{"formula": "Sc2MgAu", "sg": "P4/mmm", "xc": "r²SCAN", "electric field gradient Vzz at Sc [×10²¹ V/m²]": -2.10, "ηQ(Sc)": 0.86, "abs(CQ) for Sc [MHz]": 11.2, "highest-frequency Sc NQR line [MHz]": 2.20, "electric field gradient Vzz at Mg [×10²¹ V/m²]": -1.20, "ηQ(Mg)": 0.00}
{"formula": "CdCN3H6I3", "sg": "Cc", "xc": "HSE", "calculated bandgap [eV]": 3.8}
{"formula": "LaYCu10", "sg": "Pmmm", "xc": "r²SCAN", "copper 3d occupation number per atom": 9.7, "band center ε_3d − EF of occupied Cu states [eV]": -3.23}
{"formula": "MnNi7As2Te2", "sg": "I4/mmm", "xc": "r²SCAN", "product of resistivity and electron mean free path along the least favourable axis [×10⁻¹⁶ Ω m²]": 41.5, "transport spin polarization Pt [%]": 0.0}